Crystal & Space group & System & Theory & Remark & CBM effective mass [m_e] \\
\hline
thiourea (CH₄N₂S) & P2₁2₁2 & external pressure of 0.5 GPa & HSE06+D3 & - & 1.12 \\
TeO2 & Fdd2 & - & r2SCAN & doubtful: it relaxed to a cell whose proportions differ from the given one's by over 8% & 0.67 \\
strontium zirconium selenide (SrZrSe₃) & Pnma & -0.5% axial strain in the [001] direction & r2SCAN & - & 0.54 \\
Ge₂Pb₃ZnO₆ & P4mm & - & rVV10 & doubtful & 0.46 \\
C₃H₂₀N₄O₁₀ & Fmm2 & external pressure of 1 GPa & vdW-DF3-opt2 & - & 0.66 \\
C4H4O2 & P21 & - & mTASK & - & 2.44 \\
Mg4Sn3GeAs8 & P1 & +2% uniaxial strain along [001], other dimensions held & mBEEF & - & 0.10 \\
C4H6N4O3S2 & P-1 & -0.5% biaxial strain in the (100) plane & HSE06+D3(BJ) & doubtful & 2.85 \\